Within DFT (PBEsol), Ca3AsBrCl2 [No. 123] is found to have a bulk modulus of 40 GPa. ZrTiSi4 [No. 2] (sheared by +4.5% between the [100] and [010] axes) was studied in hybrid DFT (HSE06), where its density of states within about 0.4 eV of the Fermi level equals 0.232 states/eV per atom. Fe14CoPb [No. 65] was studied in optPBE-vdW (remark: doubtful: it includes the strain energy of another functional's geometry), where its formation energy equals 0.2 eV per atom. Within AM05, Ni7Sn [P-6m2] is found to have a magnetic moment of 0.3 μB per atom.